Crystal; Symmetry; Case; Theory; Remark; Result
NaCaLaBr6; P3; -2.25% biaxial strain in the (11-20) plane, other dimensions held; r²SCAN+SOC; -; "elastic strain energy 7.548 meV/atom; average in-plane normal stress (+ tensile, − compressive) -2.011 GPa"
Sr3Sc2O5S; P4/mmm, #123; biaxial ε∥ = +2.25%, (001) plane; r²SCAN+D3(BJ); -; "elastic strain energy 12.09 meV/atom; average in-plane normal stress (+ tensile, − compressive) 5.254 GPa"
Sc3AlN4; R-3m, #166; biaxial ε∥ = -1%, (0001) plane; PBEsol; -; "elastic strain energy 3.691 meV/atom; average in-plane normal stress (+ tensile, − compressive) -5.461 GPa"
CrRh2; P6_3/mmc, #194; biaxial ε∥ = +1%, (11-20) plane; SevenNet-l3i5 (machine-learned potential); -; "elastic strain energy 2.377 meV/atom; average in-plane normal stress (+ tensile, − compressive) 2.888 GPa"
dicopper tin trisulfide; Cc, #9; uniaxially strained by +1% along [001]; N12; -; "elastic strain energy 0.375 meV/atom; σ (uniaxial, tension positive) 0.826 GPa"
Al3NP2; P-4m2, #115; uniaxially strained by +1.5% along [001]; PBEsol; -; "elastic strain energy 0.843 meV/atom; σ (uniaxial, tension positive) 1.141 GPa"
BeZn3Te4; P-43m, #215; (111)-plane biaxial strain: +1.5%, cell clamped out of plane; PBEsol+D3(BJ); -; "elastic strain energy 4.912 meV/atom; average in-plane normal stress (+ tensile, − compressive) 1.982 GPa"
Ca2Sn3O8; C2/m, #12; uniaxially strained by -1% along [010]; r²SCAN; -; "elastic strain energy 0.795 meV/atom; σ (uniaxial, tension positive) -1.848 GPa"
thortveitite-type scandium pyrogermanate; -; biaxial ε∥ = -3%, (100) plane; r²SCAN; -; "elastic strain energy 14.16 meV/atom; average in-plane normal stress (+ tensile, − compressive) -6.077 GPa"
hexagonal La2O3; P-3m1; +3% uniaxial strain along [11-20]; r²SCAN; -; "elastic strain energy 3.920 meV/atom; σ (uniaxial, tension positive) 2.561 GPa"
SrSnF6; P312, #149; +3.6% shear, axes [11-20] and [1-100]; r²SCAN; -; "elastic strain energy 0.400 meV/atom; shear stress τ 0.212 GPa"
Pd3In; Pm-3m, #221; uniaxially strained by -0.8% along [110]; SevenNet-0 (machine-learned potential); -; "elastic strain energy 0.363 meV/atom; σ (uniaxial, tension positive) -0.902 GPa"
hexagonal cadmium selenide; -; biaxial ε∥ = +2%, (10-10) plane; PET-OMat-S (machine-learned potential); -; "elastic strain energy 4.892 meV/atom; average in-plane normal stress (+ tensile, − compressive) 1.278 GPa"
lithium indium telluride; P-3m1, #164; uniaxially strained by -0.75% along [11-20]; LDA; -; "elastic strain energy 0.298 meV/atom; σ (uniaxial, tension positive) -0.437 GPa"
GaAl4N2P3; I-4m2, #119; biaxial ε∥ = +1.6%, (001) plane; PBEsol; -; "elastic strain energy 3.625 meV/atom; average in-plane normal stress (+ tensile, − compressive) 2.330 GPa"
Cd3HgSb4As4; R3m, #160; (0001)-plane biaxial strain: +4.5%, cell clamped out of plane; r²SCAN+D3(BJ)+SOC; doubtful; elastic strain energy 28.94 meV/atom